Calculated properties

[r²SCAN] Cu6GaO8 (space group Fm-3m): mean Bader basin volume (Cu) = 13.7 Å³, mean Bader basin volume (Ga) = 7.7 Å³, mean Bader basin volume (O) = 11.2 Å³
[r2SCAN+rVV10] Cl12Cs3Eu4 (space group #204): mean Bader basin volume (Cs) = 39.9 Å³, mean Bader basin volume (Eu) = 19.2 Å³, mean Bader basin volume (Cl) = 35.6 Å³
[r2SCAN+rVV10] HfLa3Se8Tl3 (space group #166): mean Bader basin volume (Tl) = 32.1 Å³, mean Bader basin volume (La) = 22.3 Å³, mean Bader basin volume (Hf) = 13.8 Å³, mean Bader basin volume (Se) = 36.3 Å³
[r²SCAN] KSrIrH6 (space group F-43m): mean Bader basin volume (K) = 18.5 Å³, mean Bader basin volume (Sr) = 19.7 Å³, mean Bader basin volume (Ir) = 19.5 Å³, mean Bader basin volume (H) = 9.7 Å³